Computed values

GGA-PBEsol gives Br1 Cl5 Lu1 Rb3 (P1, no. 1) a mean atomic volume of 34.3 Å^3/atom.